Calculations on C12H8CuN5S2 (P-1, no. 2) with r²SCAN + spin-orbit coupling yield a band gap Eg including spin-orbit coupling (r2SCAN) of 2.08 eV.
Calculations on LaZnSbO (P4/nmm, no. 129) with r²SCAN + spin-orbit coupling yield a band gap Eg including spin-orbit coupling (r2SCAN) of 0.00 eV.
With r²SCAN + spin-orbit coupling, we obtain for Rb3BaBi(P2O7)2 (P21, no. 4) a band gap Eg including spin-orbit coupling (r2SCAN) of 4.23 eV.
Calculations on Ag2Bi2S3Cl2 (P-1) with r²SCAN + spin-orbit coupling yield a band gap Eg including spin-orbit coupling (r2SCAN) of 1.51 eV.
Calculations on the cesium magnesium sulfide Cs2Mg2S3 (C2/m, no. 12) with r²SCAN + spin-orbit coupling yield a band gap Eg including spin-orbit coupling (r2SCAN) of 3.03 eV.
With r²SCAN + spin-orbit coupling, we obtain for the gold scandium sulfide AuScS2 (C2/c, no. 15) a band gap Eg including spin-orbit coupling (r2SCAN) of 1.10 eV.
Calculations on CaHfSi2O7 (C2, no. 5) with r²SCAN + spin-orbit coupling yield a band gap Eg including spin-orbit coupling (r2SCAN) of 5.80 eV.
Calculations on InGaF4 (C2/c) with r²SCAN + spin-orbit coupling yield a band gap Eg including spin-orbit coupling (r2SCAN) of 3.23 eV.
With r²SCAN + spin-orbit coupling, we obtain for C4H8ClN3O (P21/c, no. 14) a band gap Eg including spin-orbit coupling (r2SCAN) of 4.38 eV.
With r²SCAN + spin-orbit coupling, we obtain for PbO (P63mc) a band gap Eg including spin-orbit coupling (r2SCAN) of 1.86 eV. When PbO (α-PbO litharge, tetragonal, P4/nmm) is measured, the band gap is 1.92 eV.
Calculations on elemental selenium (C2221, no. 20) with r²SCAN + spin-orbit coupling yield a band gap Eg including spin-orbit coupling (r2SCAN) of 1.41 eV. Experiment gives Se (hexagonal, P3121) a band gap of 1.74 eV (300 K).
With r²SCAN + spin-orbit coupling, we obtain for HP-potassium triborate (C2/c, no. 15) a band gap Eg including spin-orbit coupling (r2SCAN) of 6.55 eV.
With r²SCAN + spin-orbit coupling, we obtain for (H3O)BePO4 (Pna21, no. 33) a band gap Eg including spin-orbit coupling (r2SCAN) of 6.27 eV.
Calculations on RbSO3F (Pnma, no. 62) with r²SCAN + spin-orbit coupling yield a band gap Eg including spin-orbit coupling (r2SCAN) of 6.18 eV.
With r²SCAN + spin-orbit coupling, we obtain for C2H12N2O7P2 (P-1, no. 2) a band gap Eg including spin-orbit coupling (r2SCAN) of 6.35 eV.
Calculations on the vanadium molybdenum oxide V2Mo2O11 (R-3m, no. 166) with r²SCAN + spin-orbit coupling yield a band gap Eg including spin-orbit coupling (r2SCAN) of 0.94 eV.